## SiO2 (space group C222_1), (110)-oriented surface, 13.1 Å thick layer
HSE06@PBE results
valence band maximum below the vacuum level: 8.2 eV
experiment: SiO2 (amorphous): ionisation energy = 9.4 eV

## MgC2 (space group I4/mmm), (001)-oriented surface, 14.1 Å thick layer
SCAN results
valence band maximum below the vacuum level: 7.1 eV

## Bi2S3, 2D sheet
GGA-PBEsol results
valence band maximum below the vacuum level: 6.4 eV

## Ge3SSeTe (space group Cm), (010)-oriented surface, 10.0 Å thick layer
PW91 results
valence band maximum below the vacuum level: 5.0 eV